When a surface Hf atom (bonded to 6 O, and to F of the adsorbate; 2.4 Å below the adsorbate-free surface's top heavy atom) beside reacted HF (split into F (on Hf) and H (on O)) on hydroxylated monoclinic HfO₂(1̄11) slab carrying 2.3 terminal OH groups, 2.3 bridging OH groups and 2.3 H₂O molecules per square nanometer of surface (adsorbate coverage of 0.76 per nm²) is calculated with r²SCAN+rVV10 (remark: other products may be lower), the shortest Hf–O bond length is 2.05 Å, the longest Hf–O bond is 2.20 Å and the hafnium–fluorine bond distance to the adsorbate is 2.09 Å.